crystal & symmetry & functional & remark & E_mix (ref. GeSi2N4 and HfSi2N4, both Pm) [meV per atom] \\
\hline
HfGeSi4N8 & Pm & optB86b-vdW & doubtful: it includes the strain energy of another functional's geometry & 14.65 \\